{"formula": "Ag2 Au2 Sn1", "sg": "P3m1, trigonal", "xc": "r²SCAN", "E_f [eV per atom]": 0.07}
{"formula": "Hf1 S5 Te1 W2", "sg": "Cm, monoclinic", "xc": "r²SCAN+D3(BJ)", "E_f [eV per atom]": -0.99}
{"formula": "Zr8In4Zn3Ga", "sg": "I4/mmm", "xc": "vdW-DF3-opt2", "remark": "doubtful: it includes the strain energy of another functional's geometry", "E_f [eV per atom]": -0.36}
{"formula": "B1 Pt6 Sc2", "sg": "Fm-3m, cubic", "xc": "PET-MAD-S 1.6 (machine-learned potential)", "E_f [eV per atom]": -1.04}
{"formula": "Al1 As2 N2 Sb3", "sg": "P3m1, trigonal", "xc": "r²SCAN", "E_f [eV per atom]": 0.01}
{"formula": "Mo1 Re1 S4", "sg": "P-3m1, trigonal", "xc": "DFT-LDA", "remark": "doubtful: it includes the strain energy of another functional's geometry", "E_f [eV per atom]": -0.77}
{"formula": "Sr2NiO2Cl2", "sg": "I4/mmm", "case": "spins ferromagnetic", "xc": "GGA-PBEsol", "E_f [eV per atom]": -2.17}
{"formula": "K2 S2 Zn1", "sg": "Ibam, orthorhombic", "xc": "GGA-PBEsol", "E_f [eV per atom]": -1.10}
{"formula": "Cs3 Ni1 O2", "sg": "P4_2/mnm, tetragonal", "xc": "r²SCAN", "E_f [eV per atom]": -1.11}
{"formula": "As3 Ga4 In1 N2", "sg": "R3m, rhombohedral", "xc": "HSE", "remark": "doubtful: it includes the strain energy of another functional's geometry", "E_f [eV per atom]": -0.05}
{"formula": "double perovskite Sr2CoNbO6", "sg": "Fm-3m, cubic", "xc": "RPA@r²SCAN", "E_f [eV per atom]": -2.70}
{"formula": "Ba1 Bi1 Ca1 O6 Sn1", "sg": "F-43m, cubic", "xc": "MACE-MPA-0 (machine-learned potential)", "E_f [eV per atom]": -2.03}